Simulation summary

LaZrPd2Sb2 (P-3m1), (11-20) facet, 9.1 Å thick by HSE12 -> workfunction 3.65 eV
Co2AlSi, (110) film, thickness t ≈ 8 Å (ordered-cell indices), Ga substitution at the outermost Al sites by DFT (PBEsol) -> workfunction 4.98 eV
Sr2PdCuAs4 (Amm2), (010) facet, 11.0 Å thick by r2SCAN meta-GGA -> workfunction 3.72 eV
ScPd2In7 (I4/mmm), (100) surface, 4.5 Å film by r2SCAN meta-GGA -> workfunction 4.27 eV
TiAuAl, (11-20) film, ~11 Å thick by rev-vdW-DF2 -> workfunction 4.73 eV
SrCaNi3 (P3m1), (11-20) facet, 8.0 Å thick by DFT-LDA -> workfunction 3.25 eV
AuAgIn (I4mm), (110) facet, 10.1 Å thick by DFT-LDA -> workfunction 4.80 eV
HfZn2Ga2 (Cmcm), (110) facet, 7.6 Å thick by r2SCAN+rVV10+SOC -> workfunction 4.08 eV
Mn3P, (001) film, ~9 Å thick by r2SCAN meta-GGA (remark: not the ground state; doubtful) -> workfunction 4.06 eV
Mo2RuNi (I4/mmm), (100) surface, 5.7 Å film by rMS-RPBEl -> workfunction 4.22 eV
Ca6Mg2O (Fm-3m), (111) facet, 11.7 Å thick by DFT (PBEsol) -> workfunction 3.38 eV
CsCl-type ScIr, (110) facet, 13.5 Å thick by r2SCAN meta-GGA -> workfunction 4.24 eV